DFT results

With RPBE on rescaled PBEsol geometries, we obtain for atomic copper adsorbed on the (100) surface of TiN (No. 225) (Cu bound to 2 terrace Ti midway between steps, Cu–Cu spacing 8.4 Å parallel to the steps, which run along [010] between 10.5 Å terraces on non-reconstructed vicinal (501)) (remark: not checked against measurements) a ΔE vs. lowest-energy terrace site of 0.00 eV.